Simulation summary

compound  space group  case  method  CBM depth below vacuum [eV]
monoclinic LaAs₂  No. 14  (001) face, 10.2 Å slab  HSE06 hybrid DFT  3.06
Zn3S2Se  Cmc21  (110) surface, 7.6 Å film  PBEsol+D3(BJ)  3.69
hexagonal Y₂NiAs₂  No. 194  (11-20) face, 6.1 Å slab  r2SCAN meta-GGA  3.68
ZrO2  -  (110) film, about 7 Å thick, with Se for the outermost O  DFT (PBEsol)  4.55